Calculations on an O atom (bonded to 2 In and 1 Zn; 3.21 Å from the defect) at interstitial H (charge +1; as a hydroxyl; nearest metals Zn at 2.7 Å, Zn at 2.7 Å, Zn at 2.7 Å, Zn at 3.5 Å and In at 3.8 Å) in amorphous InGaZnO4 of low density (5.24 g/cm³) with HSE06 on r²SCAN geometries (remark: such values missed their lab check; a learned potential made the glass; the sign means little, as η is near 1) yield a ¹⁷O quadrupolar coupling constant C_Q of -4.92 MHz.
With r2SCAN, we obtain for an O atom (bonded to 4 In at 2.00 to 2.62 Å) in amorphous indium gallium zinc oxide with an atomic ratio of In:Ga:Zn = 2:2:1 (no defects, quench #4) (remark: such values missed their lab check; a learned potential made the glass) a ¹⁷O quadrupolar coupling constant C_Q of 4.35 MHz and a quadrupolar asymmetry parameter η_Q of 0.27.
With LAK on r²SCAN geometries, we obtain for an O atom (bonded to 1 In, 1 Ga and 1 Zn at 1.84 to 2.09 Å) in amorphous In-Ga-Zn oxide (In:Ga:Zn = 1:1:2) (defect-free, quenched sample 1) (remark: such values missed their lab check; a learned potential made the glass) a ¹⁷O quadrupolar coupling constant C_Q of 5.57 MHz.
Calculations on an O atom (bonded to 1 In, 1 Ga and 1 Zn; 2.96 Å from the defect) at an O vacancy holding one H (charge +1; as H on metal; the missing O was bonded to 2 In and 2 Zn; nearest metals Zn at 2.0 Å, In at 2.2 Å, In at 2.2 Å, Zn at 2.5 Å and Zn at 3.5 Å) in amorphous indium gallium zinc oxide with an atomic ratio of In:Ga:Zn = 2:1:1 with r2SCAN (remark: such values missed their lab check; a learned potential made the glass) yield a ¹⁷O quadrupolar coupling constant C_Q of 3.50 MHz and a quadrupolar asymmetry parameter η_Q of 0.57.
With r2SCAN, we obtain for an O atom (bonded to 2 In and 2 Zn; 3.07 Å from the defect) at interstitial H (charge +1; as a hydroxyl; nearest metals In at 2.5 Å, Zn at 2.6 Å, In at 2.8 Å, In at 2.8 Å and Zn at 2.8 Å) in amorphous indium gallium zinc oxide with an atomic ratio of In:Ga:Zn = 3:1:1 (remark: such values missed their lab check; a learned potential made the glass; includes a lasting rearrangement of the glass) a ¹⁷O quadrupolar coupling constant C_Q of 3.34 MHz and a quadrupolar asymmetry parameter η_Q of 0.73.
With LAK on r²SCAN geometries, we obtain for an O atom (bonded to 3 In and 1 Zn; 3.09 Å from the defect) at an O vacancy (charge 0; the missing O was bonded to 3 In and 1 Zn; nearest metals Zn at 1.9 Å, In at 2.1 Å, In at 2.2 Å, In at 2.7 Å and Zn at 3.3 Å) in amorphous In-Zn oxide (In:Zn = 1:1) (remark: such values missed their lab check; a learned potential made the glass; the structure isn't a minimum in HSE06; it may ionize in a larger cell) a ¹⁷O quadrupolar coupling constant C_Q of 3.40 MHz.
With r²SCAN with semicore states, we obtain for an O atom (bonded to 1 In, 2 Ga and 1 Zn at 1.86 to 2.25 Å) in amorphous indium gallium zinc oxide with an atomic ratio of In:Ga:Zn = 4:2:3 (no defects, quench #6) (remark: such values missed their lab check; a learned potential made the glass) a ¹⁷O quadrupolar coupling constant C_Q of -2.37 MHz.
With HSE06 on r²SCAN geometries, we obtain for an O atom (bonded to 2 In and 2 Zn at 1.94 to 2.23 Å) in amorphous In-Ga-Zn oxide (In:Ga:Zn = 5:1:6) (defect-free, quenched sample 2) (remark: such values missed their lab check; a learned potential made the glass) a ¹⁷O quadrupolar coupling constant C_Q of 2.78 MHz.
With HSE06 on r²SCAN geometries, we obtain for an O atom (bonded to 2 In and 1 Ga; to 2 In, 1 Ga and 1 Zn without the defect; 3.08 Å from the defect) at an O vacancy (charge 0; the missing O was bonded to 3 In; nearest metals In at 2.0 Å, In at 2.1 Å, In at 2.3 Å, In at 2.9 Å and Zn at 3.2 Å) in amorphous indium gallium zinc oxide with an atomic ratio of In:Ga:Zn = 10:1:1 (remark: such values missed their lab check; a learned potential made the glass; it may ionize in a larger cell) a ¹⁷O quadrupolar coupling constant C_Q of 4.56 MHz.
With r²SCAN with semicore states, we obtain for an O atom (bonded to 1 In and 2 Ga at 1.82 to 2.36 Å) in amorphous indium gallium zinc oxide with an atomic ratio of In:Ga:Zn = 1:3:2 (no defects, quench #4) (remark: such values missed their lab check; a learned potential made the glass; the sign means little, as η is near 1) a ¹⁷O quadrupolar coupling constant C_Q of -4.76 MHz.
With LAK on r²SCAN geometries, we obtain for an O atom (bonded to 2 In and 1 Ga; 3.00 Å from the defect) at an O vacancy holding one H (charge -1; as H on metal; the missing O was bonded to 2 In and 2 Ga; nearest metals Ga at 1.8 Å, Ga at 2.2 Å, In at 2.3 Å, In at 2.3 Å and Ga at 3.4 Å) in amorphous indium gallium zinc oxide with an atomic ratio of In:Ga:Zn = 4:1:1 (remark: such values missed their lab check; a learned potential made the glass; the structure isn't a minimum in HSE06; it may ionize in a larger cell; metals trap two of the electrons, and in HSE06 such forms are almost never as stable as charge +1) a ¹⁷O quadrupolar coupling constant C_Q of 3.74 MHz.
With HSE06 on r²SCAN geometries, we obtain for an O atom (bonded to 1 In and 3 Zn; 3.04 Å from the defect) at an O vacancy holding one H (charge -1; as H on metal; the missing O was bonded to 1 In, 2 Ga and 1 Zn; nearest metals Ga at 1.6 Å, In at 1.8 Å, Ga at 2.1 Å, Zn at 2.6 Å and Zn at 3.6 Å) in amorphous In-Ga-Zn oxide (In:Ga:Zn = 1:2:1) (remark: such values missed their lab check; a learned potential made the glass; metals trap two of the electrons, and in HSE06 such forms are almost never as stable as charge +1; the sign means little, as η is near 1) a ¹⁷O quadrupolar coupling constant C_Q of 1.96 MHz.
With HSE06 on r²SCAN geometries, we obtain for an O atom (bonded to 1 In and 3 Ga; 2.64 Å from the defect) at interstitial H (charge -1; as H on metal; nearest metals Ga at 1.7 Å, Ga at 2.2 Å, In at 2.3 Å, In at 2.9 Å and Ga at 3.1 Å) in amorphous In-Ga-O with In:Ga = 1:1 (remark: such values missed their lab check; a learned potential made the glass; usually not the lowest form at this charge; includes a lasting rearrangement of the glass) a ¹⁷O quadrupolar coupling constant C_Q of 2.83 MHz.